Pd3Ti2 in C2/m by vdW-DF2 → density of states within about 0.4 eV of the Fermi level 0.988 states/eV per atom